DFT results

| Compound | Symmetry | System | Theory | Remark | Result |
|---|---|---|---|---|---|
| Co3 Fe2 Mn2 Ni9 | No. 25 | - | GGA-PBEsol | - | density of states within about 0.4 eV of the Fermi level 1.042 states/eV per atom; spin polarisation near the Fermi level -7.22 %; shear modulus (Hill average) 113.9 GPa; Young's modulus (Hill average) 289.8 GPa; largest spin moment on one atom 2.776 μB; Poisson's ratio (Hill average) 0.272 |
| Co1 Ge4 Ni3 | No. 6 | - | LDA | - | density of states within about 0.4 eV of the Fermi level 0.375 states/eV per atom |
| S2 Se2 Ta1 W1 | No. 160 | As on the S site (next to 3 W), x_As = 25% | MN15-L | - | density of states within about 0.4 eV of the Fermi level 0.522 states/eV per atom |
| Ag1 Au1 | No. 164 | neutral He interstitial defect, 36 atoms/cell | r2SCAN+rVV10 | doubtful | density of states within about 0.4 eV of the Fermi level 0.306 states/eV per atom |
| Mo1 Nb1 S3 Se1 | No. 8 | Bi on the Se site (next to 3 Mo), 1 of 6 replaced | OFR2 | - | density of states within about 0.4 eV of the Fermi level 0.445 states/eV per atom; spin polarisation near the Fermi level 0.00 %; largest spin moment on one atom 0.036 μB |
| Ge2Si5C | Cm | - | r2SCAN+D3(BJ)-ATM+SOC | - | density of states within about 0.4 eV of the Fermi level 0.055 states/eV per atom |
| Ti3W5 | C2/m | - | HSE | - | density of states within about 0.4 eV of the Fermi level 0.707 states/eV per atom |
| Li1 O3 Ru1 | No. 167 | - | r2SCAN-L | doubtful: a missing or small moment may come from starting with too little spin, or none | density of states within about 0.4 eV of the Fermi level 0.648 states/eV per atom |
| Nb1 O4 V1 | No. 51 | neutral interstitial vanadium, 24 atoms/cell | LDA+U | - | density of states within about 0.4 eV of the Fermi level 0.221 states/eV per atom; spin polarisation near the Fermi level 9.29 %; net spin moment of the cell 11.03 μB; largest spin moment on one atom 2.684 μB |
| Ru2 Ti3 | No. 123 | neutral missing Ti atom (site 4 of 4), 40 atoms/cell | BEEF-vdW | - | density of states within about 0.4 eV of the Fermi level 0.590 states/eV per atom |
| Au3 Ca2 Zn6 | No. 157 | - | r²SCAN | - | density of states within about 0.4 eV of the Fermi level 0.387 states/eV per atom |
| Ca2 Cu4 Ge3 Pd1 | No. 115 | - | vdW-DF2 | - | density of states within about 0.4 eV of the Fermi level 0.403 states/eV per atom |